crystal	symmetry	method	result
monoclinic BaV$_{4}$O$_{9}$	P2/c	r²SCANh	E$_{form}$ -2.88 eV/atom
hexagonal InTi$_{4}$N$_{3}$	P6$_{3}$/mmc	Meep, on r²SCAN	WGP ER (λ = 365 nm) 17.6 dB; TM transmittance of the wire-grid polarizer at 365 nm 63 %